Computed values

When the aqueous cleavage of the Ge-O bond of Ge(OH)3-OH by F⁻ (3 further explicit waters, etchant at 1 mol/L, associative path) is calculated with PBE0-D3(BJ)/SMD//B3LYP-D4 (remark: this method missed its lab check), the G(reactant complex) − G(separated reactants) at 25 °C is 11.5 kJ/mol, the Gibbs free energy of the first transition state (Ge-F bond formation) relative to the separated reactants at 25 °C is 28.7 kJ/mol, the ΔG for forming the first intermediate, an adduct, from the separate reactants at 25 °C is 15.0 kJ/mol, the Gibbs energy ΔG of the 2nd intermediate (addition complex) relative to the infinitely separated reactants at 25 °C is 66.6 kJ/mol, the relative Gibbs energy of TS3 (Ge-O scission and H transfer, 25 °C, separated reactants = 0) is 66.5 kJ/mol and the G(product complex) − G(separated reactants) at 25 °C is 14.2 kJ/mol.
When the recoil ejection of H3O from the surface of α-quartz SiO2(0001) with 9.7 geminal silanols per nm², then modified (added HCl: 4.2 per nm²) (kick along the outward normal to the group H3O as a whole, which has no covalent bonds to the surface and whose O is outermost, 1.44 nm² cell at 0 K) is calculated with DFT-r2SCAN, the mean O-H bond length within the group (before the kick) is 1.02 Å, the H-Cl distance at its nearest contact with the surface (before the kick) is 1.9 Å, the Σq_Bader of the group before the kick is 0.70 e and the Bader effective charge of the struck oxygen atom before momentum transfer is -1.36 e.
We ran r2SCAN+rVV10 on wurtzite-type AlN with calcium substituted on 16.7% and titanium on 16.7% of the cation sites ((0001) film at +2% biaxial strain, one quasi-random Al32Ca8Ti8N48 cell) (remark: not checked against measurements) and found that its ε⊥(0) relative to c at fixed strain is 10.57 and its static dielectric tensor component ε33 at fixed strain is 13.05.
We ran RPBE//rev-vdW-DF2 on C₂H₂* + O* -> CHC* + OH* on Rh (211) and found that its ΔE‡ from the separately adsorbed reactants is 1.30 eV.
We ran PBE0-D3(BJ) on r2SCAN+rVV10 geometries on one Xe atom in B/P co-doped amorphous silica (3 B and 2 P per 14 Si, Si₂₈B₆P₄O₇₅ supercell) (at one cell's bottleneck, in a ring of 7 Si, 1 B and 8 O atoms, centred 1.62 Å from the nearest atom of the undisturbed glass, closest contact Xe to B 2.68 Å) (remark: not checked against measurements; the glass is a bond-switching model) and found that its Ea for permeation (highest transition state on the easiest route through the glass vs. the free gas) is 3.00 eV and its activation energy for diffusion, from the most stable site to the top of the easiest path through the glass is 3.27 eV.
When gas-phase SiCl₃(NCO) fragmenting into SiCl₂(NCO) and atomic chlorine is calculated with CCSD(T)//ωB97X-D3(BJ) (remark: not checked against measurements), the 0 K bond dissociation energy is 4.77 eV.
We ran rev-vdW-DF2 on Cu in place of one Rh atom 4.3 Å below the Al/Rh-terminated RhAl(110) surface and found that its Cu height above the topmost atoms of the clean surface is -4.31 Å, its Cu displacement from the ideal lattice site is 0.03 Å, its d_min(Cu–Al) is 2.60 Å, its d_min(Cu–Rh) is 2.91 Å, its Cu Bader charge is -0.72 e and its maximum host-atom displacement is 0.03 Å.
When an isolated pair of neutral F and Lu atoms (lowest electronic state found, classical scattering by the repulsive part of the potential, by centre-of-mass energy) is calculated with scalar-relativistic Hartree-Fock (remark: not checked against measurements), the momentum-transfer cross section at 100 eV is 2.92 Å², the momentum-transfer cross section at 300 eV is 1.79 Å², the momentum-transfer cross section at 1000 eV is 0.949 Å² and the momentum-transfer cross section at 3000 eV is 0.468 Å².
When an intermediate of the gas-phase ligand exchange ScCl3 + BH3 → ScHCl2 + BH2Cl (singlet, with both the old and the new bonds) is calculated with ωB97M-V//ωB97X-D3(BJ) (remark: not checked against measurements), the enthalpy at 298 K with respect to the infinitely separated reactants is -112.1 kJ/mol.
We ran CCSD(T)//ωB97X-D3(BJ) on the gas-phase dissociative electron attachment e⁻ + SeO(OH) → Se(OH) + O⁻ (remark: not checked against measurements) and found that its reaction threshold energy from thermochemistry at 0 K is 2.71 eV.
We ran DFT-r2SCAN on an O atom (bonded to 1 In, 1 Ga and 1 Zn; 3.95 Å from the defect) at an O vacancy holding one H (charge -1; as H on metal; the missing O was bonded to 3 In and 1 Ga; nearest metals Zn at 1.4 Å, In at 1.8 Å, In at 2.3 Å, Ga at 3.0 Å and Ga at 3.5 Å) in low-density non-crystalline InGaZnO₄ (mass density 5.53 g/cm³) (remark: not checked against measurements; a learned potential made the glass; metals trap two of the electrons, and in HSE06 such forms are almost never as stable as charge +1; includes a lasting rearrangement of the glass; without the cell's charged background, about 0.2 eV higher per unit of positive charge; with the core hole its sign may differ) and found that its initial-state O 1s core-level binding energy shift relative to the O average in the defect-free film is 0.20 eV and its O 1s binding energy shift without final-state effects, relative to the same atom in the absence of the defect is 0.32 eV.
We ran r2SCAN + T-matrix and Boltzmann transport on a P_O center in alpha-Al₂O₃ (charge -1, no free-carrier scattering, 1e20 defects/cm³, averaged over directions) (remark: this method missed its lab check on dopants that give free carriers) and found that its phonon thermal conductivity at 300 K with the defect's mass mismatch but unchanged force constants is 38.4 W/(m·K).
We ran r2SCAN-D4//ωB97X-D3(BJ) on the electron-induced dipolar dissociation of gaseous TaF₅(C₂H₄) into F⁻ and TaF₄(C₂H₄)⁺ (remark: not checked against measurements) and found that its reaction threshold energy from thermochemistry at 0 K is 9.69 eV.
We ran LAK on HfCo2Si2 (I4/mmm) (remark: not checked against measurements) and found that its spin-summed Fermi surface area is 23.0 Å⁻², its average Fermi velocity is 5.41 ×10⁵ m/s and its density of states at the Fermi level is 0.374 states/(eV atom).
We ran optB88-vdW//rev-vdW-DF2 on HCOOH* dissociation to COOH* + H* on Cl/Mo(110) with 5.3 Cl atoms/nm² (1.12 nm² cell) (remark: the same calculation in rev-vdW-DF2 missed its lab check on clean surfaces' barriers; the barrier may be too high, as the path starts above the reactants' lowest state; the layer rearranges into a higher form than its reference, and a lower one may exist; any barrier to entering the layer is left out) and found that its transition-state energy relative to the gas-phase reactant is -0.64 eV.
We ran PBEsol ΔSCF on r2SCAN geometries on the (Va_O–C_O) defect complex in β-Ga₂O₃ (charge -2, on the O site with 3 Ga at 1.84 to 1.94 Å and the O site with 4 Ga at 1.87 to 2.07 Å, atom: Ga with 4 O at 1.92 to 2.28 Å and 1 C at 1.93 Å, 1.9 Å from the defect) (remark: such values missed their lab check, which had only other elements) and found that its Ga 2p XPS chemical shift vs. the equivalent site in the defect-free crystal is -1.26 eV and its Ga 2p XPS chemical shift vs. the mean of all gallium sites in the defect-free crystal is -1.33 eV.
When the aqueous cleavage of the Hf-O bond of HfF3-OSi(OH)3 (a cluster model of a silicate of Hf) by F⁻ (3 further explicit waters, etchant at 1 mol/L, a path on which the metal first binds the new group) is calculated with r2SCAN-D4/SMD//B3LYP-D4 (remark: this method missed its lab check; rough, as its top isn't a saddle; the metal has fewer neighbors than in many solids, so may react far more easily than its film; the metal may hold too few waters; ωB97M-V's barriers on metals are below measured ones; forms with a further bridge, which can be much lower, were left out), the maximum Gibbs energy rise from the reactants or any minimum to a later transition state at 25 °C is 53.5 kJ/mol and the log10(k_Eyring/s⁻¹) per bond at 25 °C with 1 mol/L etchant is 3.4.
When an isolated pair of neutral F and La atoms (lowest electronic state found) is calculated with scalar-relativistic r2SCAN, the HOMO energy at 1.2 Å is -2.88 eV, the HOMO energy at 1.3 Å is -2.94 eV, the HOMO energy at 1.4 Å is -3.01 eV, the HOMO energy at 1.5 Å is -3.10 eV and the HOMO energy at 1.6 Å is -3.18 eV.
When an isolated pair of neutral H and K atoms (lowest electronic state found, relative to the separate atoms) is calculated with scalar-relativistic Hartree-Fock (remark: not checked against measurements), the interatomic potential energy U(r) at r = 0.05 Å is 3926.3 eV, the interatomic potential energy U(r) at r = 0.07 Å is 2517.3 eV, the interatomic potential energy U(r) at r = 0.1 Å is 1509.0 eV, the interatomic potential energy U(r) at r = 0.125 Å is 1069.6 eV, the interatomic potential energy U(r) at r = 0.15 Å is 797.9 eV and the interatomic potential energy U(r) at r = 0.2 Å is 495.2 eV.
We ran PBEsol + Boltzmann transport with a constant relaxation time on MnP-type PtGe (Pnma, orthorhombic) (r2SCAN structure, axes b < a < c) (remark: the same calculation in r2SCAN missed its lab check on Hall coefficients for a constant mean free path; the mean Hall coefficient's sign depends on the scattering that is assumed) and found that its ordinary RH at 295 K (H ∥ a, low-field limit, negative if electron-like) is 0.909 ×10⁻¹⁰ m³/C, its low-field Hall coefficient R0 for H ∥ b at T = 295 K is -2.27 ×10⁻¹⁰ m³/C, its weak-field ordinary Hall constant at 295 K for a c-axis field (positive if hole-like) is 3.08 ×10⁻¹⁰ m³/C and its ordinary RH at 295 K (low-field limit, directional average, negative if electron-like) is 0.571 ×10⁻¹⁰ m³/C.
We ran HSE06 ΔSCF on r2SCAN+rVV10 geometries on a C atom (in C9H24HfN3; bonded to 3 H and C; one of 3 alike) of the adsorbed product of the step O-H* + Hf(NEtMe)4 → O-Hf(NEtMe)3* + HNEtMe on hydroxylated monoclinic ZrO2(-111), with 4.5 bridging OH per nm² (coverage 0.75 per nm²) (remark: its lab check passed, but had no case like this; the product may have lower forms) and found that its C 1s XPS peak position on a binding-energy scale zeroed at the adsorbate-free surface's vacuum level and calibrated with one measured line is 289.56 eV.
When a rutile cell of 8 TiO₂ formula units in which 1 Al and 1 Ta occupy Ti sites (lowest arrangement found, (101) film clamped to the lattice of IrO2, space group P1, the ideal rutile cell's axes, single domain at 0 K and fixed strain) is calculated with DFT (LDA) (remark: the same calculation in r2SCAN+rVV10 missed its lab check; for one orientation of the dopants; r2SCAN+rVV10 missed a lab check of how strain shifts anatase's soft mode; undoped rutile TiO2 comes out much too soft), the electric-field-induced polarisation at 1 MV/cm along the softer of the two film-normal directions is 9.50 μC/cm2 and the energy-storage density W at 1 MV/cm normal to the film in the softer sense is 4.82 J/cm³.
We ran ωB97M(2)//PBE0-D3(BJ) on the gas-phase reaction [GaI]2 → 2 GaI and found that its enthalpy of dissociation at 298 K is 63.9 kJ/mol.
We ran ωB97M-V/SMD//B3LYP-D4 on the aqueous cleavage of the Si-O bond of Si(OH)F2-OSiH3 (a cluster model of SiO2) by water (helped by H3PO4) (3 further explicit waters, etchant at 1 mol/L, associative path) (remark: this method missed its lab check) and found that its reactant complex (RC) electronic energy relative to infinitely separated reactants is -44.2 kJ/mol, its electronic energy of the first saddle point (Si–O bond formation) measured from the separated reactants is -25.2 kJ/mol, its electronic energy of INT1 (adduct) relative to the isolated reactants is -33.9 kJ/mol, its ΔE(TS2, H transfer) relative to separated reactants is -24.8 kJ/mol, its electronic energy of the adduct intermediate IM2 with respect to the separated reactants is -28.8 kJ/mol and its E_elec(TS3, H transfer) − ΣE_elec(isolated reactants) is -17.0 kJ/mol.